Simulation summary

With GGA-PBEsol, we obtain for NiPd [Imma] a magnetization M of 0.5 Bohr magnetons per atom.

With PBE+D3(BJ), we obtain for GaInNAs [P3m1] (+2% uniaxial strain parallel to [0001]) a mean density of states in a window of roughly ±0.2 eV centred on EF of 0.120 states/eV per atom, a ΔE vs. the undeformed cell of 3.451 meV atom⁻¹ and an axial stress under uniaxial loading (tensile positive) of 2.997 GPa.

With PBE+D2, we obtain for CuAgN [P63/mmc] (starting from the P63/mmc structure) a mean density of states in a window of roughly ±0.2 eV centred on EF of 0.619 states/eV per atom.

Calculations on AgSbTeSe [R3m] with GGA-PBEsol yield a formation energy per atom of -0.1 eV atom⁻¹.

Calculations on SnPbY6 [P4/mmm] with GGA-PBE yield a bulk modulus B0 of 50 GPa.

Calculations on Ni5Ce [P6/mmm] (P = 12 GPa, starting from the Cccm phase) with GGA-PBEsol yield a lattice parameter a of 4.709 angstrom, a c of 3.864 angstrom, a mass density of 9.702 g/cm³, an average nearest-neighbor distance ⟨dNN⟩ of 2.418 angstrom and a minimum pair distance r_min around Ni sites of 2.354 angstrom. When Ni5Ce (CaCu5 type, P6/mmm) at ambient pressure is measured, the density is 8.75 g/cm³ (X-ray density from lattice constants). When Ni5Ce (D2d, P6/mmm) at ambient pressure is measured, a = 4.879, c = 3.994 Å.

With GGA-PBEsol, we obtain for NbAlN2 [P-6] a formation energy per atom of -1.0 eV atom⁻¹.

Calculations on ScCuRbN2 [P-4m2] with GGA-PBE yield a mean density of states in a window of roughly ±0.2 eV centred on EF of 0.523 states/eV per atom, a spin polarization P close to the Fermi level of 22.75 % and a largest local magnetic moment (spin contribution) of 0.222 μB.

Calculations on ZnPbSSe [R3m] with PET-OMAD-S (machine-learned potential) (remark: doubtful: the cell is unstable against strain in DFT) yield a bulk modulus B0 of 66 GPa.

With GGA-PBE, we obtain for a two-dimensional crystal of Pt3Te2 (in-plane strain: +2%, biaxial) a wavenumber of the lowest-lying optical phonon at the Brillouin zone centre (negative if imaginary) of -44.94 cm-1.

Calculations on Sn2Ge5Se7 [C2/m] with DFT-LDA yield a V/N of 23 Å³ per atom.

Calculations on a sheet of MoSe2 (+2.4% uniaxial strain in its plane, at right angles to a shortest lattice vector, other dimensions held) with HSE03 yield an ionisation energy of 5.7 eV.

With GW (G₀W₀@LDA), we obtain for antifluorite Rb2S [Fm-3m] a calculated Eg of 3.5 eV.

With GGA-PBE, we obtain for Al2GaPAs2 [I-4m2] (biaxially strained by +2% in the (001) plane) a V/N of 23 Å³ per atom.

With vdW-DF-C09, we obtain for ordered ZnS0.5Se0.5 [P3m1] a V/N of 21 Å³ per atom.

Calculations on SnSi2CGe2 [P3m1] with GGA-PBEsol yield a formation energy per atom of 0.4 eV atom⁻¹.